{"compound": "GaZnAg", "space_group": "P3m1", "system": "(11-20) slab, film thickness 7.3 Å", "method": "DFT-LDA", "work function [eV]": 4.29}
{"compound": "Mo2Ti", "system": "film, in (110) orientation,, thickness ~11 Å, Ta replacing the outermost Ti atoms", "method": "HSE12s+SOC", "work function [eV]": 4.70}